r2SCAN+rVV10 gives a (0 2 1) slab of monoclinic Li2H4TeO6 in No. 12 (remark: perhaps lowered by a distortion) a surface energy of 0.42 J/m^2.
HSE06 predicts that monoclinic Sc2TiO5 in No. 14 has a calculated min. direct gap of 5.39 eV and a density ρ of 3.63 g/cm3.